Computed values

Al8Ge in I4/mmm, Ga substituting for Al (next to 11 Al and 1 Ge), 1 in 24
functional: PET-OMat-S (machine-learned potential)
ΔE_sub: 0.12 eV

Mg4Au5Al in P4/mmm, neutral Al vacancy, 40-atom cell, from the pure elements
functional: r2SCAN
remark: doubtful
E_form: 0.50 eV

Cd6HgS4Se3 in R3m
functional: HSE06
calculated widest band gap in the vicinity of the Fermi level: 1.334 eV
calculated energy of the lowest unoccupied state relative to the highest occupied state: 1.334 eV

CdGe2O5 in P-1, (100) surface, 9.7 Å film
functional: LDA
calculated band gap: 1.59 eV

CaNiPN in P4/nmm
functional: PBEsol
volume per atom: 13.2 Å^3/atom

monoclinic Ga5PAs2Sb2 in Cm, (010) slab, 8.2-Å-thick slab
functional: PBEsol+D3(BJ)
remark: doubtful: it includes the strain energy of another functional's geometry
surface formation energy: 0.92 J/m^2

tetragonal VPd9Sn2 in P4/mmm, In dopant on a Sn site, substitution level 1/4
functional: r2SCAN
average DOS within approximately ±0.4 eV of the Fermi level: 0.521 states/eV per atom
spin polarisation near the Fermi level: 29.16 %
largest local magnetic moment (spin contribution): 1.579 μ_B

trigonal InAl5P3Sb3 in P3m1, Zn dopant on an In site, substitution level 1/4
functional: r²SCAN+rVV10
remark: doubtful: the moment doesn't fit the electron count, so bands are partly filled on this k-mesh
total magnetic moment per cell: 0.552 μ_B
largest local magnetic moment (spin contribution): 0.066 μ_B

hexagonal TaMo2CN2 in P-6m2, neutral vacancy on the N sublattice, 24-atom supercell
functional: r²SCAN+SOC
average DOS within approximately ±0.4 eV of the Fermi level: 0.343 states/eV per atom

tetragonal LaSc2Al2 in P4/mbm
functional: PBEsol
incompressibility: 67 GPa

AgAuCl4, neutral Cl vacancy (1-fold site) in a sheet, 36-atom cell
functional: HSE06
conduction band minimum below the vacuum level: 5.75 eV

trigonal Pt4S6SeTe in P3m1
functional: rev-vdW-DF2
average DOS within approximately ±0.4 eV of the Fermi level: 0.249 states/eV per atom

orthorhombic SrPb3Te4 in Cmmm, Ag dopant on a Sr site, substitution level 1/4
functional: r2SCAN
a-axis length: 9.251 Å
length of lattice vector b: 13.09 Å
lattice constant c: 4.608 Å
average bond length at the dopant site (6 nearest neighbors): 3.145 Å
relative change in mean atomic volume: -2.423 %

MgCu2Zn4 in R-3m, (0001) surface, 18.5 Å film
functional: HSE06
E_vac − EF: 3.76 eV

triclinic Rb2AgPS4 in P-1, (100) slab, 11.5-Å-thick slab
functional: PBEsol
surface formation energy: 0.25 J/m^2

monoclinic AuRhGeSeS3 in C2/m
functional: r2SCAN
formation energy from the elements: -0.39 eV/atom